Calculated properties

[r2SCAN meta-GGA] Rh3Te8 [R-3]: calculated band gap = 0.0 eV
[DD-r²SCANH with spin-orbit coupling] ordered CuGa0.875Al0.125O2 [P1, no. 1]: calculated band gap = 1.6 eV
[HSEsol] Ga7Al8BiSb16 [P1, no. 1]: calculated band gap = 0.7 eV
[HSE06 hybrid DFT] beta-LuBO3: calculated band gap = 7.0 eV
[r2SCAN meta-GGA] ZnMn2Se4 [Fd-3m]: calculated band gap = 0.0 eV
[r2SCAN meta-GGA] Ba2InAlO5 [P63/mmc, no. 194]: calculated band gap = 2.5 eV
[HSE06 hybrid DFT] Ca4O(PO4)2 [P21, no. 4]: calculated band gap = 6.2 eV
[DFT-LDA] Ga2SnTe [I-42d, no. 122]: calculated band gap = 0.0 eV
[G0W0 with spin-orbit coupling] InGeS3 [P-31m]: calculated band gap = 2.2 eV
[r2SCAN meta-GGA] SrZrO3 [Cmcm, no. 63]: calculated band gap = 4.1 eV
[r²SCAN+rVV10] CsZr2I9 [P2/c]: calculated band gap = 2.0 eV
[HSE06 hybrid DFT] PbHgS [P21/m, no. 11]: calculated band gap = 0.5 eV